{"formula": "wurtzite ZnO", "case": "vacancy–Cu defect pair (V_Zn–Cu_Zn), net magnetization 3 μB (q = 0), 2 μB (q = -1)", "xc": "DD-r²SCAN", "remark": "a lower electronic state was found; the carrier changes its orbital on the way; from an extrapolated curve; such barriers missed their lab check, and real ones can be far lower", "classical barrier for electron capture at charge state 0 (configuration-coordinate diagram) [eV]": 0.26, "classical barrier for hole capture at charge state -1 (configuration-coordinate diagram) [eV]": 0.08}
{"formula": "diamond cubic Si", "sg": "Fd-3m, cubic", "case": "Te–As defect pair (Te_Si–As_Si), net magnetization 1 μB (q = +2), 0 μB (q = +1)", "xc": "r²SCAN", "remark": "it has rearranged away from the named sites; the pair isn't bound at some charges; one vibration describes it poorly; one charge would lose its carrier to a band; such barriers missed their lab check, and real ones can be far lower", "classical barrier for hole capture at charge state +1 (configuration-coordinate diagram) [eV]": 0.15}
{"formula": "rutile TiO2", "sg": "P42/mnm", "case": "Ir on Ti's site, net spin 2 μB at charge +3 and 3 μB at charge +2", "xc": "HSE", "remark": "the spin is unsure; depends on the cell's size; the host also self-traps holes; such barriers missed their lab check, and real ones can be far lower", "classical barrier for hole capture at charge state +2 (configuration-coordinate diagram) [eV]": 0.02, "Marcus barrier for hole capture in charge state +2 [eV]": 0.02}
{"formula": "rutile GeO2", "sg": "P42/mnm", "case": "vacancy of O, net spin 0 μB at charge +2 and 1 μB at charge +1", "xc": "DD-r²SCAN", "remark": "one charge is never the lowest (negative U); such barriers missed their lab check, and real ones can be far lower", "classical barrier for hole capture at charge state +1 (configuration-coordinate diagram) [eV]": 0.75}
{"formula": "MgO", "sg": "Fm-3m", "case": "Li on Mg's site, net spin 1 μB at charge 0 and 0 μB at charge -1", "xc": "HISS", "remark": "from an extrapolated curve; such barriers missed their lab check, and real ones can be far lower", "classical barrier for hole capture at charge state -1 (configuration-coordinate diagram) [eV]": 0.04, "Marcus barrier for hole capture in charge state -1 [eV]": 0.06}
{"formula": "4H-SiC", "case": "Si vacancy paired with a vanadium-for-Si substitution, hexagonal and quasi-cubic Si sites, net spin 0 μB at charge +1 and 1 μB at charge 0, metastable configuration at charge +1", "xc": "HSE", "remark": "the same atoms are lower as another defect; the spin is unsure; may be a broken-symmetry spin state; such barriers missed their lab check, and real ones can be far lower", "classical barrier for hole capture at charge state 0 (configuration-coordinate diagram) [eV]": 0.04, "Marcus barrier for hole capture in charge state 0 [eV]": 0.04}
{"formula": "hexagonal GaN", "case": "H–O defect pair (H_i–O_N), N↑ − N↓ equivalent to 1 μB at q = +1 and 0 μB at q = 0, higher-lying local minimum at q = +1", "xc": "DD-r²SCAN", "remark": "one charge is never the lowest (negative U); the pair isn't bound at some charges; from an extrapolated curve; such barriers missed their lab check, and real ones can be far lower", "classical barrier for hole capture at charge state 0 (configuration-coordinate diagram) [eV]": 0.07}
{"formula": "hexagonal La2O3", "sg": "P-3m1", "case": "N on O's site, net spin 0 μB at charge +5 and 1 μB at charge +4", "xc": "r²SCAN", "remark": "an unsure charge correction; the host also self-traps holes; such barriers missed their lab check, and real ones can be far lower", "classical barrier for hole capture at charge state +4 (configuration-coordinate diagram) [eV]": 0.15, "Marcus barrier for hole capture in charge state +4 [eV]": 0.15}